Simulation summary

an extra Li atom in amorphous Al2SiO5, charge +1, mean over cells
functional: DFT-r2SCAN
remark: a learned potential made the glass
Q_Bader(Li) at the initial minimum of the migration path: 0.92 e
initial-state total magnetic moment for migration: 0 μB
nearest-neighbor distance of Li in the initial state of migration: 1.95 angstrom
deformation energy of the glass, initial site of the hop: 0.55 eV

CdTe in F-43m, interstitial Li at the coherent twin boundary on (111), a rotation twin, charge +1
functional: DFT-r2SCAN
Bader charge on Li at the most stable fault site: 0.90 e
nearest-neighbour distance of Li at the lowest-energy site in the fault: 2.879 angstrom
Bader charge on Li in the bulk-like region far from the fault: 0.89 e
d_NN(Li) far from the fault: 2.83 angstrom

an extra Li atom in amorphous SiBCN with 8% H, charge +1, mean over cells
functional: DFT-r2SCAN
remark: the glass is a bond-switching model; the guest binds to a flaw of the glass in some cells
Q_Bader(Li) at the initial minimum of the migration path: 0.91 e
initial-state total magnetic moment for migration: 0 μB
nearest-neighbor distance of Li in the initial state of migration: 2.06 angstrom
deformation energy of the glass, initial site of the hop: -0.23 eV

an extra Li atom in densified amorphous SiO2, charge 0, mean over cells' lowest sites
functional: DFT-r2SCAN
remark: the glass is a bond-switching model; charge or spin leaves the guest in some cells
Bader partial charge of lithium: 0.91 e
total spin moment M_tot: 1 μB

AlN in No. 186, interstitially incorporated lithium at the (10-10)-plane IDB* between inversion domains, charge state +1
functional: DFT-r2SCAN
Bader charge on Li at the most stable fault site: 0.85 e
nearest-neighbour distance of Li at the lowest-energy site in the fault: 2.031 angstrom
Bader charge on Li in the bulk-like region far from the fault: 0.84 e
d_NN(Li) far from the fault: 1.923 angstrom

isolated Li atom on substrate-free 1T-SnS2 single layer with a cross-layer S vacancy pair on nearest-neighbour top and bottom sites, as adsorbed
functional: r2SCAN+rVV10
Bader partial charge of lithium: 0.91 e
atomic moment of lithium by Hirshfeld analysis: 0.00 μB
total spin moment M_tot: 1 μB
shortest Li-S distance: 2.41 angstrom

one excess Li atom in hydrogenated a-SiN at 20 at.% H, q = 0, cell-to-cell mean
functional: DFT-r2SCAN
remark: the glass is a bond-switching model; charge or spin leaves the guest in some cells
Bader charge of Li at the transition state of migration: 0.90 e
total spin magnetic moment at the top of the migration barrier: 1 μB
d_min(Li–X), X = any atom, migration saddle point: 1.87 angstrom
glass strain energy at the top of the migration barrier: 2.48 eV

Li adatom on freestanding perfect graphene, biaxially stretched by 4%, as adsorbed
functional: r2SCAN+rVV10
Bader partial charge of lithium: 0.92 e
shortest Li-C distance: 2.27 angstrom